Q: What does PBE give for InGa3O6 (space group R3)?
A: The atomic volume is 10.8 Å³ per atom.

Q: What does MACE-MPA-0 (machine-learned potential) give for Cs2Zn2B2AsP3O16 (space group P1)?
A: The atomic volume is 15.7 Å³ per atom.